Computed values

ωB97X-D3(BJ) gives the transition state of the gas-phase protolysis MoH2Cp2 + HCOOH → MoH(HCOO)Cp2 + H2 (singlet path) a Mo-H distance (breaking bond) of 2.34 Å, a Mo-H Mayer bond order (breaking bond) of 0.20, a H-O distance (breaking bond) of 1.87 Å, a H-O Mayer bond order (breaking bond) of 0.00, a Mo-O distance (forming bond) of 2.79 Å and a Mo-O Mayer bond order (forming bond) of 0.22.
ωB97X-D3(BJ) predicts that gaseous MoHF2⁻ (quintet, anion of: difluorohydridomolybdenum) has a Mo-H distance of 1.750 Å, a Mo-F distance (center to ligand) of 2.031 Å, a F-Mo-F angle of 149 degrees, a smallest F-Mo-H angle of 95 degrees and a largest F-Mo-H angle of 116 degrees.
ωB97X-D3(BJ) gives the reactant complex of the gas-phase ligand exchange MoH2Cp2 + Al(CH3)3 → MoH(CH3)Cp2 + AlH(CH3)2 (spin-zero state) a Mo-H distance (bond that the reaction breaks) of 1.67 Å, a Mo-H Mayer bond order (bond that the reaction breaks) of 0.68, a Al-C distance (bond that the reaction breaks) of 1.98 Å, a Al-C Mayer bond order (bond that the reaction breaks) of 1.03, a Mo-C distance (bond that the reaction forms) of 4.04 Å and a Mo-C Mayer bond order (bond that the reaction forms) of 0.00.
ωB97X-D3(BJ) predicts that gaseous MoH⁺ (quintet, cation of: molybdenum monohydride) has a Mo-H distance of 1.665 Å.
ωB97X-D3(BJ) predicts that MoO2I2 + AlH(CH3)2 → MoH(O)2I + Al(CH3)2I (gas-phase ligand exchange) has a Mo-H distance (new bond in the first product) of 1.70 Å, a Mo-H Mayer bond order (new bond in the first product) of 0.93, a Hirshfeld charge on the Mo in the first product of 0.79 e, a Al-I distance (new bond in the second product) of 2.47 Å, a Al-I Mayer bond order (new bond in the second product) of 1.13 and a Hirshfeld charge on the Al in the second product of 0.53 e.
ωB97X-D3(BJ) gives the gas-phase ligand exchange MoH2Cp2 + AlCl3 → MoHCp2Cl + AlHCl2 a Mo-H distance (reacting bond in the first reactant) of 1.67 Å, a Mo-H Mayer bond order (reacting bond in the first reactant) of 0.84, a Hirshfeld charge on the Mo in the first reactant of 0.35 e, a Al-Cl distance (reacting bond in the second reactant) of 2.07 Å, a Al-Cl Mayer bond order (reacting bond in the second reactant) of 1.27 and a Hirshfeld charge on the Al in the second reactant of 0.54 e.
ωB97X-D3(BJ) gives the transition state of the gas-phase reaction MoH2Cp2 + Si(OH)(OSiH3)3 → MoHCp2(OH) + SiH(OSiH3)3 (singlet path; second reactant: a molecular model of a lone silanol; surface modeled: silica) a Mo-H distance (breaking bond) of 2.31 Å, a Mo-H Mayer bond order (breaking bond) of 0.23, a Si-O distance (breaking bond) of 1.71 Å, a Si-O Mayer bond order (breaking bond) of 0.98, a Mo-O distance (forming bond) of 2.58 Å and a Mo-O Mayer bond order (forming bond) of 0.17.
ωB97X-D3(BJ) gives gaseous MoH2Cl⁻ (quintet, anion of: chlorodihydridomolybdenum) a Mo-H distance (center to ligand) of 1.766 Å, a Mo-Cl distance of 2.449 Å, a Cl-Mo-H angle of 136 degrees and a H-Mo-H angle of 88 degrees.
ωB97X-D3(BJ) predicts that the transition state of the gas-phase ligand exchange MoH2Cp2 + Al(CH3)3 → MoH(CH3)Cp2 + AlH(CH3)2 (along the singlet reaction coordinate) has a Mo-H distance (breaking bond) of 2.55 Å, a Mo-H Mayer bond order (breaking bond) of 0.22, a Al-C distance (breaking bond) of 2.06 Å, a Al-C Mayer bond order (breaking bond) of 0.79, a Mo-C distance (forming bond) of 2.93 Å and a Mo-C Mayer bond order (forming bond) of 0.28.
ωB97X-D3(BJ) gives the reactant complex of the gas-phase ligand exchange MoH2Cp2 + Al(C2H5)3 → MoH(C2H5)Cp2 + AlH(C2H5)2 (spin-zero state) a Mo-H distance (bond that the reaction breaks) of 1.67 Å, a Mo-H Mayer bond order (bond that the reaction breaks) of 0.68, a Al-C distance (bond that the reaction breaks) of 1.99 Å, a Al-C Mayer bond order (bond that the reaction breaks) of 1.00, a Mo-C distance (bond that the reaction forms) of 4.06 Å and a Mo-C Mayer bond order (bond that the reaction forms) of 0.00.
ωB97X-D3(BJ) gives the gas-phase reaction MoH2Cp2 + Si(OSiH3)3 → MoHCp2 + SiH(OSiH3)3 (second reactant: a molecular model of an E′ centre, which is a threefold Si with an unpaired electron; surface modeled: silica) a Mo-H distance (reacting bond in the first reactant) of 1.67 Å, a Mo-H Mayer bond order (reacting bond in the first reactant) of 0.84 and a Hirshfeld charge on the Mo in the first reactant of 0.35 e.
ωB97X-D3(BJ) predicts that the gas-phase reaction MoCl5 + SiH(NH2)3 → MoHCl4 + SiCl(NH2)3 (second reactant: a molecular model of a hydride on nitride; surface modeled: silicon nitride) has a Mo-H distance (new bond in the first product) of 1.64 Å, a Mo-H Mayer bond order (new bond in the first product) of 0.92, a Hirshfeld charge on the Mo in the first product of 0.61 e, a Si-Cl distance (new bond in the second product) of 2.07 Å, a Si-Cl Mayer bond order (new bond in the second product) of 1.10 and a Hirshfeld charge on the Si in the second product of 0.44 e.